compound  space group  theory  calculated E$_{g}$ [eV]
triclinic C$_{22}$H$_{26}$N$_{4}$O$_{4}$  P-1  r2SCAN+rVV10  4.37
orthorhombic ScFeIr  Imma  HSE06  0.00
orthorhombic Na$_{2}$ReN$_{3}$  Cmc2$_{1}$  HSE06  2.70
Ge2P2Se6  Pc  HSE06  2.19
monoclinic LiPuBr$_{5}$  C2/c  r2SCAN+U  1.05
tetragonal Cs$_{2}$MgCdAs$_{2}$  P-4m2  r2SCAN+rVV10  0.97
MgCdZn2O4  I-42m  HSE06  2.48
trigonal Bi$_{3}$SBr$_{7}$  P3m1  r2SCAN+rVV10  2.56
Ba4Te3Se  Pmmm  HSE06  2.33
monoclinic CsYVS$_{4}$  P2$_{1}$/m  r2SCAN+rVV10  0.40
monoclinic MgTi$_{2}$S$_{4}$  C2  HSE06  0.52
weberite Na$_{2}$NiInF$_{7}$  -  HSE06  5.39